Task: estimate the HSE06 ΔSCF on r2SCAN+rVV10 geometries result for a C atom (bonded to 3 H and C; one of 2 alike) of intact adsorbed ZnEt2 on bare non-crystalline InGaZnO4 (adsorbate coverage of 0.86 per nm²) (remark: not checked against measurements; one small patch, and a learned potential made the glass; at best metastable, as a reacted form is lower).
Answer: core-level C 1s binding-energy shift (relative to C bonded to 3 H and C in gaseous ZnEt2) -0.18 eV

Q: What does PBEsol ΔSCF on r2SCAN+rVV10 geometries give for a C atom (in C4H8O; bonded to 3 H and C) of reacted butanal (inserted into a surface Si-O bond) on dehydrated amorphous SiO2 with strained, exposed Si sites and 1.4 free OH/nm² (adsorbate coverage of 0.69 per nm²) (remark: not checked against measurements; one small patch, and a learned potential made the glass; the surface is metastable, as it has a lower form; other products may be lower)?
A: The core-level C 1s binding-energy shift (relative to C bonded to 3 H and C in gaseous butanal) is -0.57 eV.

Task: estimate the RPBE ΔSCF on r2SCAN+rVV10 geometries result for a C atom (in C2H3; bonded to H and C, and to 3 Ru of the surface) of reacted C2H2 (turned into C2H3 (with H from the slab, on Ru)) on Ru(0001), with a full layer of H in fcc hollows (coverage 0.99 per nm²) (remark: not checked against measurements; other products may be lower).
Answer: C 1s binding energy plus the adsorbate-free surface's work function, minus the 1s binding energy of C bonded to H and C in gas-phase C2H2 -2.49 eV

Task: estimate the r2SCAN ΔSCF on r2SCAN+rVV10 geometries result for a C atom (in C4H10Al; bonded to 2 H, C and Al; one of 2 alike) of the adsorbed product of the step O-H* + AlEt3 → O-AlEt2* + C2H6 on hydroxylated α-Al2O3(0001), with 15.3 bridging OH per nm² (coverage 0.73 per nm²) (remark: not checked against measurements; the product may have lower forms).
Answer: carbon 1s core-electron binding energy shift (ΔCEBE) from C bonded to 2 H, C and Al in an isolated Al(C₂H₅)₃ molecule -1.76 eV, initial-state part of the C 1s shift (relative to C bonded to 2 H, C and Al in gaseous AlEt3) -0.98 eV and final-state (screening) part of the C 1s shift (relative to C bonded to 2 H, C and Al in gaseous AlEt3) -0.78 eV

Q: What does r2SCAN ΔSCF on r2SCAN+rVV10 geometries give for a C atom (bonded to 2 O and C, and to O of the surface) of intact adsorbed acetic acid on bare monoclinic HfO2(001) (coverage 0.95 per nm²) (remark: not checked against measurements; the surface is metastable, as it has a lower form; at best metastable, as a reacted form is lower; a bond of the surface opens)?
A: The ΔEB(C 1s) relative to C coordinated by 2 O and one C in AcOH gas is -0.09 eV, the initial-state C 1s binding energy shift with respect to C bound to 2 O and another C in gaseous AcOH is 1.96 eV and the relaxation contribution to the C 1s chemical shift, referenced to carbon bonded to 2 O and one C in the free AcOH molecule is -2.05 eV.

Task: estimate the r2SCAN ΔSCF on r2SCAN+rVV10 geometries result for a C atom (bonded to H, 2 C and Zr; one of 5 alike) of intact adsorbed ZrCp(NMe2)3 on pristine Mo(110) (adsorbate coverage of 0.89 per nm²) (remark: not checked against measurements; the hole is probably overscreened in this small cell; a charge-transfer final state, so the main line may lie higher).
Answer: core-level C 1s binding-energy shift (relative to C bonded to H, 2 C and Zr in gaseous ZrCp(NMe2)3, after adding the adsorbate-free surface's work function) -0.03 eV and final-state (screening) part of the C 1s shift (relative to C bonded to H, 2 C and Zr in gaseous ZrCp(NMe2)3, after adding the adsorbate-free surface's work function) -1.70 eV

Task: estimate the r2SCAN ΔSCF on HSE06 geometries result for a C atom (bonded to 1 C at 1.60 Å and 3 Si at 1.88 to 1.92 Å; 1.2 Å from the defect's centre; 1.3 Å into the 4H-SiC from the interface at the Si face (0001) of 4H-SiC) at a regular C-C bond with added H (charge -1; 0.5 Å into the 4H-SiC from the interface at the Si face (0001) of 4H-SiC) in a stack of SiO2/4H-SiC (polar faces, model 4) (remark: atoms' shifts narrowly missed their lab check; one small model of the interface; the named bond stays whole, and another breaks).
Answer: C 1s core-level shift relative to the same atom in the defect-free structure -0.66 eV

Q: What does r2SCAN ΔSCF on r2SCAN+rVV10 geometries give for a C atom (bonded to 2 O and C) of intact adsorbed acetic acid on pristine Cu(111) (adsorbate coverage of 1.14 per nm²) (remark: not checked against measurements)?
A: The C 1s binding energy shift with respect to C bound to 2 O and another C in gaseous AcOH (adsorbate-free surface's work function added) is -2.54 eV, the C 1s core-level shift in the initial-state approximation (referenced to C bonded to 2 O and C in gas-phase AcOH, with the pre-adsorption work function added) is 1.51 eV and the screening contribution to the C 1s binding energy shift with respect to C bound to 2 O and C in gaseous AcOH (adsorbate-free surface work function added) is -4.05 eV.